First-principles data

Formula; Space group; Theory; Remark; Result; measured
La2GdAl3Te6; P1; PBEsol; -; "calculated density 6.477 g/cm3; average nearest-neighbor distance ⟨dNN⟩ 2.850 Å; unit-cell edge length a 6.135 Å; b-axis lattice constant 7.588 Å; c-axis lattice parameter 7.589 Å; average distance between La and its 9 nearest neighbours 3.240 Å"; -
WV3N4; Cmm2; PBEsol; -; "calculated density 9.276 g/cm3; average nearest-neighbor distance ⟨dNN⟩ 2.067 Å; unit-cell edge length a 5.344 Å; b-axis lattice constant 5.514 Å; c-axis lattice parameter 4.771 Å; average V-site bond length (6 nearest neighbors) 2.074 Å"; -
Be2Cd3S3Te2; R3m; r2SCAN; -; "calculated density 4.812 g/cm3; average nearest-neighbor distance ⟨dNN⟩ 2.401 Å; unit-cell edge length a 4.068 Å; c-axis lattice parameter 51.05 Å; average Be-site bond length (4 nearest neighbors) 2.402 Å"; -
WNi3; P63/mmc; r2SCAN; -; "calculated density 12.85 g/cm3; average nearest-neighbor distance ⟨dNN⟩ 2.510 Å; unit-cell edge length a 5.036 Å; c-axis lattice parameter 4.234 Å; minimum W–neighbor distance d_min 2.518 Å"; -
Hf2TaNb5S12; P1; HSE06; -; "calculated density 5.450 g/cm3; average nearest-neighbor distance ⟨dNN⟩ 2.435 Å; unit-cell edge length a 7.803 Å; b-axis lattice constant 7.803 Å; c-axis lattice parameter 7.809 Å; average distance between Hf and its 6 nearest neighbours 2.506 Å"; -
TiZn2Ga; P4/mmm; r2SCAN; -; "calculated density 7.038 g/cm3; average nearest-neighbor distance ⟨dNN⟩ 2.713 Å; unit-cell edge length a 3.837 Å; c-axis lattice parameter 3.979 Å; average Ti-site bond length (12 nearest neighbors) 2.747 Å"; -
CuNb2Sb3; P-4m2; r2SCAN; -; "calculated density 8.580 g/cm3; average nearest-neighbor distance ⟨dNN⟩ 2.791 Å; unit-cell edge length a 3.764 Å; c-axis lattice parameter 8.394 Å; average Nb-site bond length (9 nearest neighbors) 2.882 Å"; -
FeCo5Al3Si3; Imm2; r2SCAN; doubtful; "calculated density 6.623 g/cm3; average nearest-neighbor distance ⟨dNN⟩ 2.400 Å; unit-cell edge length a 3.941 Å; b-axis lattice constant 11.82 Å; c-axis lattice parameter 5.549 Å; average distance between Co and its 8 nearest neighbours 2.410 Å"; -
TiCu2Ni2; I4/mmm; r2SCAN; -; "calculated density 8.055 g/cm3; average nearest-neighbor distance ⟨dNN⟩ 2.478 Å; unit-cell edge length a 3.076 Å; c-axis lattice parameter 12.74 Å; average Ni-site bond length (14 nearest neighbors) 2.664 Å"; -
LaPbSOCl; Pm; HSE06; -; "calculated density 5.401 g/cm3; average nearest-neighbor distance ⟨dNN⟩ 2.558 Å; unit-cell edge length a 7.093 Å; b-axis lattice constant 4.138 Å; c-axis lattice parameter 9.262 Å; lattice parameter β (conventional cell) 103.7 deg"; -
Pt4Hg; R-3m; r2SCAN; -; "calculated density 20.14 g/cm3; average nearest-neighbor distance ⟨dNN⟩ 2.789 Å; unit-cell edge length a 2.857 Å; c-axis lattice parameter 34.31 Å; average Hg-site bond length (12 nearest neighbors) 2.873 Å"; -
V2GaN; R-3m; r2SCAN; -; "calculated density 6.568 g/cm3; average nearest-neighbor distance ⟨dNN⟩ 2.168 Å; unit-cell edge length a 2.910 Å; c-axis lattice parameter 19.20 Å; average V-site bond length (3 nearest neighbors) 1.982 Å"; -
CaTe; P63/mmc; r2SCAN; -; "calculated density 4.245 g/cm3; average nearest-neighbor distance ⟨dNN⟩ 3.203 Å; unit-cell edge length a 4.454 Å; c-axis lattice parameter 7.637 Å; average Ca-site bond length (6 nearest neighbors) 3.203 Å"; CaTe (B1, Fm-3m): density = 4.33 g/cm³
LaAsS2; Cm; PBEsol; -; "calculated density 3.960 g/cm3; average nearest-neighbor distance ⟨dNN⟩ 2.536 Å; unit-cell edge length a 15.48 Å; b-axis lattice constant 4.139 Å; c-axis lattice parameter 7.472 Å; lattice parameter β (conventional cell) 103.2 deg"; -
BiAg2GaS4; I-4; HSE06; -; "calculated density 5.166 g/cm3; average nearest-neighbor distance ⟨dNN⟩ 2.418 Å; unit-cell edge length a 5.883 Å; c-axis lattice parameter 11.57 Å; average Bi-site bond length (4 nearest neighbors) 2.700 Å"; -
TiW5Al2C4; P3m1; r2SCAN; -; "calculated density 11.94 g/cm3; average nearest-neighbor distance ⟨dNN⟩ 2.228 Å; unit-cell edge length a 3.023 Å; c-axis lattice parameter 18.80 Å; average first-shell bond length around the W site 2.152 Å"; -
Hg3Be5S5Se3; P3m1; r2SCAN; -; "calculated density 5.611 g/cm3; average nearest-neighbor distance ⟨dNN⟩ 2.234 Å; unit-cell edge length a 3.719 Å; c-axis lattice parameter 25.79 Å; average Be-site bond length (4 nearest neighbors) 2.218 Å"; -
BeHg2O3; Imm2; PBEsol; -; "calculated density 9.914 g/cm3; average nearest-neighbor distance ⟨dNN⟩ 1.845 Å; unit-cell edge length a 3.052 Å; b-axis lattice constant 9.891 Å; c-axis lattice parameter 5.085 Å; average Hg-site bond length (4 nearest neighbors) 2.261 Å"; -
RhAg2Zn4; I4/mmm; r2SCAN; -; "calculated density 8.611 g/cm3; average nearest-neighbor distance ⟨dNN⟩ 2.672 Å; unit-cell edge length a 5.558 Å; c-axis lattice parameter 7.243 Å; average Ag-site bond length (12 nearest neighbors) 2.848 Å"; -
NaGaGe; P63/mmc; HSE06; -; "calculated density 3.831 g/cm3; average nearest-neighbor distance ⟨dNN⟩ 2.737 Å; unit-cell edge length a 4.184 Å; c-axis lattice parameter 9.455 Å; average Ge-site bond length (3 nearest neighbors) 2.415 Å"; -
ordered Cd0.5Zn0.5Ga2O4; R3m; r2SCAN; -; "calculated density 6.355 g/cm3; average nearest-neighbor distance ⟨dNN⟩ 1.950 Å; unit-cell edge length a 5.989 Å; c-axis lattice parameter 14.75 Å; average first-shell bond length around the Ga site 1.994 Å"; -
LaZrCu2Ga2; P-6m2; r2SCAN; -; "calculated density 7.104 g/cm3; average nearest-neighbor distance ⟨dNN⟩ 2.663 Å; unit-cell edge length a 4.274 Å; c-axis lattice parameter 7.339 Å; average La-site bond length (14 nearest neighbors) 3.376 Å"; -
ScAsS3Se; P1; r2SCAN; -; "calculated density 3.250 g/cm3; average nearest-neighbor distance ⟨dNN⟩ 2.248 Å; unit-cell edge length a 5.452 Å; b-axis lattice constant 5.598 Å; c-axis lattice parameter 6.226 Å; average Sc-site bond length (4 nearest neighbors) 2.607 Å"; -
ordered Mg0.5Hg0.5ThN2; Pmm2; r2SCAN; -; "calculated density 9.473 g/cm3; average nearest-neighbor distance ⟨dNN⟩ 2.288 Å; unit-cell edge length a 3.769 Å; b-axis lattice constant 4.390 Å; c-axis lattice parameter 7.891 Å; average Hg-site bond length (4 nearest neighbors) 2.395 Å"; -